DFT results

- Sb2FeGaO6 (R3), -3% biaxial strain in the (0001) plane: GGA-PBEsol volume 12 Å³ per atom
- Ni$_{4}$PtGe (P-6m2): MACE-MPA-0 (machine-learned potential) volume 12 Å³ per atom
- CuGaSiO4 (Cc), -0.5% biaxial strain in the (001) plane: SevenNet-l3i5 (machine-learned potential) (remark: doubtful: it relaxed to a cell whose proportions differ from the given one's by over 8%) volume 12 Å³ per atom
- zinc-blende CdS (F-43m), at 2 GPa: DFT-LDA hole mass (harmonic mean over directions) 0.281 m_e [observed: CdS (P63mc) at ambient pressure: hole mass = 0.8 m_e (density-of-states)]
- MnNiZn$_{2}$Te$_{4}$ (Pmm2), biaxial ε$_{∥}$ = +1%, (001) plane: GGA-PBE (remark: doubtful) longest distance from Zn to its first shell of neighbours 2.689 Å, strain normal to the (001) plane -1.273 %
- CoPtNi$_{2}$ (P4mm): vdW-DF net moment 0.8 μB per atom
- Cr$_{3}$TaCN$_{3}$ (P3m1), under uniaxial strain of -1.6% in the [0001] direction: PET-MAD-S 1.6 (machine-learned potential) lowest optical phonon at the zone centre (negative if imaginary) 141.6 cm⁻¹
- Sn$_{2}$Si$_{6}$C$_{7}$Ge (P3m1): r²SCAN+rVV10 (remark: doubtful) density of states within about 0.4 eV of the Fermi level 0.099 states/eV per atom
- RbLiMgF$_{4}$ (P4/mmm): GW (G₀W₀@PBE) calculated band gap 9.4 eV
- In$_{5}$GaN$_{6}$ (Cm), under uniaxial strain of +0.8% in the [001] direction: MACE-MPA-0 (machine-learned potential) energy relative to the unstrained cell 0.423 meV/atom, uniaxial stress, positive in tension 1.112 GPa
- Mn2FeNi5 (Pmmm): MEAM (force field) bulk modulus 172 GPa
- V$_{3}$Mo$_{2}$B (P4$_{1}$32): GGA-PBE volume 13 Å³ per atom
- Hf2ZrVN4 (Pmm2), on the lattice of Hf2ZrTiN4: r²SCAN density of states within about 0.2 eV of the Fermi level 0.447 states/eV per atom
- TaSiCSn (Pmm2), under uniaxial strain of -0.5% in the [001] direction: GGA-PBE density of states within about 0.2 eV of the Fermi level 0.629 states/eV per atom
- ice VIII (dihydrogen monoxide) (I4$_{1}$/amd), biaxial ε$_{∥}$ = +1%, (001) plane: PBE+D3(BJ) static permittivity 5 [observed: unstrained H2O (ice I, P63/mmc): static permittivity = 99]
- Ta$_{2}$GeC (P-4m2): GGA-PBEsol density of states within about 0.2 eV of the Fermi level 0.638 states/eV per atom, mean Fermi velocity 3.252 10⁵ m/s
- VTaC$_{2}$ (P-6), at 5 GPa: r²SCAN (remark: doubtful: the average over energy may be far from the value at the Fermi level itself, and can even change the other way) density of states within about 0.4 eV of the Fermi level 0.399 states/eV per atom
- ZrTi$_{3}$Si$_{4}$ (Pmmm): GGA-PBE energy of formation -0.5 eV per atom
- ZrTiVN$_{3}$ (P3m1), biaxial ε$_{∥}$ = -3%, (11-20) plane: GGA-PBEsol lattice constant a 2.989 Å, lattice constant c 7.156 Å, density 6.777 g/cm³, mean distance to the nearest neighbour 2.051 Å, shortest distance from Ti to its first shell of neighbours 2.037 Å, longest distance from Ti to its first shell of neighbours 2.136 Å
- Sc2GeSiO7 (Cm), -0.8% biaxial strain in the (001) plane: GGA-PBE calculated band gap 4.6 eV
- AgCuCl$_{2}$ (P3m1): GGA-PBE lattice constant a 3.938 Å, lattice constant c 6.913 Å, density 4.334 g/cm³, mean distance to the nearest neighbour 2.392 Å, shortest distance from Cu to its first shell of neighbours 2.311 Å, longest distance from Cu to its first shell of neighbours 2.391 Å
- Sr$_{2}$HgB$_{2}$O$_{6}$ (R-3m), under biaxial strain of -3% in the (0001) plane, other dimensions fixed: HSE06@PBE calculated smallest direct gap 3.237 eV
- ZrTi$_{3}$O$_{8}$ (P2/m): GGA-PBEsol hole mass (harmonic mean over directions) 2.148 m_e
- Pb2ZrNbO6 (P4/mmm), at 9 GPa: GGA-PBE lattice constant a 4.068 Å, lattice constant c 8.145 Å, density 8.554 g/cm³, mean distance to the nearest neighbour 2.188 Å, mean distance from the Nb site to its 6 nearest neighbours 2.019 Å
- Co2Ag (P-3m1), on the lattice of Co2Pd: LDA (VWN) calculated band gap 0.0 eV
- Ge$_{3}$Si (P-6m2), under uniaxial strain of -2% in the [0001] direction: GFN1-xTB (tight binding) lowest optical phonon at the zone centre (negative if imaginary) 42.45 cm⁻¹
- PdNi$_{3}$GeSi$_{3}$ (Pm): SevenNet-l3i5 (machine-learned potential) volume 13 Å³ per atom
- Co$_{2}$Ni$_{2}$Ag (R-3m): RPBE calculated band gap 0.0 eV
- Fe$_{2}$Co$_{3}$Ni$_{3}$ (P4mm): GGA-PBEsol net moment 1.5 μB per atom
- B1-molybdenum mononitride (Fm-3m): PW91 (remark: doubtful: it includes the strain energy of another functional's geometry) energy relative to the P63mc structure 387.9 meV/atom
- HfZrGe$_{2}$O$_{8}$ (I-4m2): GGA-PBE (remark: without LO-TO splitting) top optical phonon 853 cm⁻¹
- SmPb2VO6 (C2/c, no. 15): PBE+U energy of formation -2.3 eV per atom